Simulation summary

the reaction WO2Cl2(g) + H2(g) → W(s) + O2(g) + 2 HCl(g) by CCSD(T) with measured sublimation enthalpies -> heat of reaction at 298 K (ΔH) 5.46 eV
reaction MoCp(CO)2(NO)(g) + 21/4 O2(g) → Mo(s) + 4 CO2(g) + 3 CO(g) + 1/2 N2(g) + 5/2 H2O(g) by ωB97M-V with measured sublimation enthalpies (remark: this method missed its lab check) -> heat of reaction at 298 K (ΔH) -23.95 eV
reaction Cu(P(CH3)3)(acac)(g) + 11/2 O3(g) → Cu(s) + CH3C(O)CHO(g) + P(CH3)3(g) + 2 CO2(g) + 11/2 O2(g) + 3/2 H2O(g), acac: acetylacetonate by CCSD(T) with measured sublimation enthalpies -> heat of reaction at 298 K (ΔH) -19.26 eV